Simulation summary

U$_{2}$Pt$_{2}$In in P4/mbm; r²SCAN (remark: not the ground state); density of states within about 0.2 eV of the Fermi level: 1.184 states/eV per atom; spin polarisation near the Fermi level: 43.29 %; largest spin moment on one atom: 2.287 μB
antimony monophosphide in C2/m; r²SCAN; density of states within about 0.2 eV of the Fermi level: 0.209 states/eV per atom; mean Fermi velocity: 10.53 10⁵ m/s
YPd$_{6}$Sb in P4/mmm, -2.4% uniaxial strain along [001]; r²SCAN; density of states within about 0.2 eV of the Fermi level: 0.426 states/eV per atom; energy relative to the unstrained cell: 3.343 meV/atom; uniaxial stress, positive in tension: -2.601 GPa
Ti3Ni2Cu in P-3m1; WC (remark: doubtful: it includes the strain energy of another functional's geometry); energy of formation: -0.3 eV/atom